| compound | symmetry | method | net spin moment [μ_B/atom] |
|---|---|---|---|
| monoclinic K₂MnI₂Br₄ | C2/m, no. 12 | r2SCAN+U+rVV10 | 0.3 |
| monoclinic Ba₅PN₅ | C2/m, no. 12 | DFT-r2SCAN | 0.0 |
| orthorhombic ScMn₁₀Si₂ | Cmcm, no. 63 | DFT-r2SCAN | 0.1 |
| cubic Ca₄Ag₃F₁₂ | Im3̄, no. 204 | DFT-r2SCAN | 0.1 |
| tetragonal K₂VCl₄ | I4/mmm, no. 139 | r2SCAN+U+rVV10 | 0.0 |
| trigonal Cs₃AgMn₂Br₉ | P3̄m1, no. 164 | r2SCAN+U+rVV10 | 0.6 |
| orthorhombic CsPuCl₅ | Immm, no. 71 | r2SCAN+U | 0.6 |
| C10H10MnN8O6 | P-1 | r2SCAN+rVV10 | 0.1 |
| tetragonal Cr₂Ni₉Ge | P4/mmm, no. 123 | DFT-r2SCAN | 0.5 |
| hexagonal Y₂FeAl₃ | P6₃/mmc, no. 194 | DFT-r2SCAN | 0.0 |
| tetragonal Ba₂Mn₂S₅ | P4/mmm, no. 123 | DFT-r2SCAN | 0.0 |
| Rb6Mn3Br14 | P3 | r2SCAN+U+rVV10 | 0.6 |